Simulation summary

PBEsol predicts that RbK2B2Ta3O12 [Amm2] has a formation energy per atom of -2.7 eV/atom. PET-OMat-S (machine-learned potential) gives RuMo [P$\bar{6}$m2] a formation energy per atom of 0.1 eV/atom. PET-OMat-S (machine-learned potential) gives ZrTi$_2$CN$_2$ [P3m1] a formation energy per atom of -1.5 eV/atom. SevenNet-0 (machine-learned potential) predicts that GeSi$_{13}$ [R3m] has a formation energy per atom of 0.0 eV/atom. LDA predicts that AlIn$_2$PSb$_2$ [P3m1] (remark: doubtful: it includes the strain energy of another functional's geometry) has a formation energy per atom of -0.1 eV/atom. PBE gives NbTaPdS$_6$ [Cm] (remark: doubtful: it includes the strain energy of another functional's geometry) a formation energy per atom of -0.9 eV/atom. MACE-MPA-0 (machine-learned potential) gives HfZrSiGeO8 [I-4m2] a formation energy per atom of -3.0 eV/atom. PBE predicts that CdO [Fm-3m] has a formation energy per atom of -1.0 eV/atom. Experimentally, it has a formation enthalpy of -258.4 kJ/mol (cubic, 298 K). PBEsol gives RuMnP$_2$ [Pmn2$_1$] a formation energy per atom of -0.7 eV/atom. PBE+D3(BJ) gives MoSeTe [Pm] a formation energy per atom of -0.5 eV/atom. MACE-MPA-0 (machine-learned potential) predicts that LiPd4AgAl2 [R-3m] has a formation energy per atom of -0.7 eV/atom. PBEsol gives Ru$_2$TiTa [P4/mmm] (remark: doubtful: it includes the strain energy of another functional's geometry) a formation energy per atom of -0.5 eV/atom. PBE+D3(BJ) gives an atomically thin sheet of GaInSeTe [P3m1] (1L) a formation energy per atom of -0.3 eV/atom. PBEsol gives Ge$_2$Sb$_2$Te$_5$ (GST-225) [Cm] a formation energy per atom of -0.1 eV/atom. As measured, Ge2Sb2Te5 (layered tetradymite-like, P-3m1) has a formation enthalpy of -96.16 kJ/mol, or -0.1107 eV/atom (298 K, silver-saturated, extrapolated from 455-505 K, EMF of galvanic cells). MACE-MPA-0+D3(BJ) (machine-learned potential) predicts that Al$_2$GaInO$_6$ [Cm] has a formation energy per atom of -2.5 eV/atom. r2SCAN predicts that Ni$_3$Pt$_2$Co$_3$ [Pmmm] (remark: doubtful: it includes the strain energy of another functional's geometry) has a formation energy per atom of -0.1 eV/atom. PET-OMAD-S (machine-learned potential) gives GeSi$_2$N$_4$ [Pm] a formation energy per atom of -0.9 eV/atom. PBEsol gives BaC$_2$N$_2$S$_2$ [C2/c] a formation energy per atom of -0.5 eV/atom. PBE predicts that Re$_2$W$_2$S$_4$Te$_3$Se [Pm] (remark: doubtful: it includes the strain energy of another functional's geometry) has a formation energy per atom of -0.3 eV/atom. PET-MAD-S 1.6 (machine-learned potential) predicts that In$_2$AlF$_9$ [P$\bar{3}$m1] has a formation energy per atom of -3.1 eV/atom. PBEsol+D3(BJ) predicts that CaLaAlO4 [I4mm] (remark: doubtful: it includes the strain energy of another functional's geometry) has a formation energy per atom of -3.4 eV/atom. r2SCAN gives BaCu2As2 [I4/mmm] a formation energy per atom of -0.6 eV/atom. LAK predicts that Sn$_2$TiHfPb$_4$O$_{12}$ [I4mm] (remark: doubtful: it includes the strain energy of another functional's geometry) has a formation energy per atom of -2.3 eV/atom. WC gives CoPtNi [P3m1] (remark: doubtful: it includes the strain energy of another functional's geometry) a formation energy per atom of 0.0 eV/atom. PBE predicts that ZrHfScY$_3$O$_{10}$ [Cm] has a formation energy per atom of -3.6 eV/atom. r2SCAN gives CaCu5 [P6/mmm] a formation energy per atom of -0.1 eV/atom. PBEsol gives Mo$_2$Ti [Fmmm] a formation energy per atom of -0.1 eV/atom. MACE-MPA-0 (machine-learned potential) gives Ni$_2$Pd$_2$PtFe [C2] a formation energy per atom of 0.0 eV/atom. PBE+D3 predicts that a sheet of β-GaSe [P63/mmc] (1 layer) (remark: doubtful: it includes the strain energy of another functional's geometry) has a formation energy per atom of -0.5 eV/atom. r2SCAN gives Pd$_4$S (tetrapalladium sulfide) [P$\bar{4}$2$_1$c] (remark: doubtful: it includes the strain energy of another functional's geometry) a formation energy per atom of -0.2 eV/atom. In experiments on it, the formation enthalpy is -67 kJ/mol (298 K). PBEsol gives Al$_3$Hf$_8$Ge [P422] a formation energy per atom of -0.4 eV/atom. MACE-MPA-0 (machine-learned potential) gives AlAs (aluminum arsenide) a formation energy per atom of -0.5 eV/atom. In the lab, AlAs (F-43m) shows a formation enthalpy of -27.8 kcal/mol (298 K).